First-principles data

Within HSE06, Cu substituting for Si ($\mathrm{Cu_{Si}}$) in sinoite (disilicon dinitride oxide) is found to have a photoluminescence linewidth at 300 K for recombination of a conduction-band electron with the defect in charge state -1 of 0.66 eV.
Within r2SCAN with HSE06 band edges, a Sb-on-Ca antisite ($\mathrm{Sb_{Ca}}$) in PbSb2O6-type calcium metaantimonate (space group P$\bar{3}$1m) (in the growth limit that most favours this defect) is found to have a defect formation energy E^f for a mid-gap Fermi level of -0.08 eV.